Calculated properties

Crystal  Case  Method  Remark  Result
low-density amorphous InGaZnO$_{4}$ (4.75 g/cm³)  O atom (bonded to 1 Ga and 2 Zn; 3.65 Å from the defect) at interstitial H (charge -1; as a hydroxyl; nearest metals Ga at 2.6 Å, In at 2.9 Å, In at 3.0 Å, Ga at 3.8 Å and Zn at 3.8 Å)  LAK on r2SCAN geometries  such values missed their lab check; a learned potential made the glass; metals trap two of the electrons, and in HSE06 such forms are almost never as stable as charge +1  quadrupole coupling C_Q of ¹⁷O 4.41 MHz
amorphous In-Ga-Zn oxide (In:Ga:Zn = 2:2:1)  O atom (bonded to 1 In, 1 Ga and 1 Zn; 3.89 Å from the defect) at interstitial H (charge +1; as a hydroxyl; nearest metals Ga at 2.4 Å, In at 2.5 Å, Ga at 2.5 Å, Zn at 2.6 Å and Ga at 2.9 Å)  r2SCAN meta-GGA  such values missed their lab check; a learned potential made the glass  quadrupole coupling C_Q of ¹⁷O 3.77 MHz; field-gradient asymmetry η 0.69
amorphous oxide of In and Ga in the atomic ratio 1:1  O atom (bonded to 3 In at 2.06 to 2.12 Å), non-defective cell, melt-quench realization 1  r2SCAN meta-GGA  such values missed their lab check; a learned potential made the glass  quadrupole coupling C_Q of ¹⁷O 4.57 MHz; field-gradient asymmetry η 0.69
amorphous indium gallium zinc oxide with an atomic ratio of In:Ga:Zn = 2:1:1  O atom (bonded to 2 In and 2 Zn; 3.17 Å from the defect) at an O vacancy holding one H (charge +1; as H on metal; the missing O was bonded to 2 In and 2 Zn; nearest metals Zn at 2.0 Å, In at 2.2 Å, In at 2.2 Å, Zn at 2.5 Å and Zn at 3.5 Å)  HSE06 on r2SCAN geometries  such values missed their lab check; a learned potential made the glass  quadrupole coupling C_Q of ¹⁷O 1.28 MHz
amorphous oxide of In and Zn in the atomic ratio 1:1  O atom (bonded to 2 In and 2 Zn; 2.94 Å from the defect) at an O vacancy (charge 0; the missing O was bonded to 3 In; nearest metals In at 1.8 Å, In at 1.9 Å, In at 2.7 Å, Zn at 3.0 Å and Zn at 3.3 Å)  HSE06 on r2SCAN geometries  such values missed their lab check; a learned potential made the glass  quadrupole coupling C_Q of ¹⁷O 3.49 MHz
amorphous Ga-Zn oxide (Ga:Zn = 1:5)  O atom (bonded to 3 Zn; 3.64 Å from the defect) at interstitial H (charge -1; as H on metal; nearest metals Zn at 1.6 Å, Zn at 2.7 Å, Zn at 2.8 Å, Zn at 3.0 Å and Zn at 3.2 Å)  LAK on r2SCAN geometries  such values missed their lab check; a learned potential made the glass; usually not the lowest form at this charge; includes a lasting rearrangement of the glass  quadrupole coupling C_Q of ¹⁷O 4.20 MHz
amorphous oxide of Ga and Zn in the atomic ratio 5:1  O atom (bonded to 3 Ga at 1.84 to 1.88 Å) (the lower in coupling of 2 such), non-defective cell, melt-quench realization 1  r2SCAN meta-GGA  such values missed their lab check; a learned potential made the glass  quadrupole coupling C_Q of ¹⁷O 5.44 MHz; field-gradient asymmetry η 0.45
amorphous In-Ga-Zn oxide (In:Ga:Zn = 1:1:2)  O atom (bonded to 3 In and 1 Zn; to 2 In and 1 Zn without the defect; 3.44 Å from the defect) at interstitial H (charge +1; as a hydroxyl; nearest metals Zn at 2.6 Å, In at 2.6 Å, In at 2.8 Å, Zn at 2.8 Å and Ga at 3.0 Å)  LAK on r2SCAN geometries  such values missed their lab check; a learned potential made the glass  quadrupole coupling C_Q of ¹⁷O 1.88 MHz